* In2TeSe [Cm], ordered Cm structure with 56% unlike-atom pairs: PBE+D3(BJ) total energy with respect to the Cm configuration with 48% unlike-atom pairs -2.035 meV per atom